First-principles data

Compound & Space group & Functional & Remark & Volume [Å³/atom] \\
\hline
Sr2TiMoO6 & I4/m & r²SCAN & doubtful & 12 \\